P63/mmc PtSb(10-10) on P63/mmc Ru(10-10) | r2SCAN+rVV10 | work of separation W_sep 3.15 J m-2 | shortest interatomic distance across the interface 2.67 Å | work function of the film minus that of the substrate -0.231 eV
CuAlS2(110) on top of CaGa2As2(10-14) | r2SCAN+rVV10 | work of separation W_sep 0.566 J m-2 | shortest interatomic distance across the interface 2.32 Å | interface dipole 1.31 eV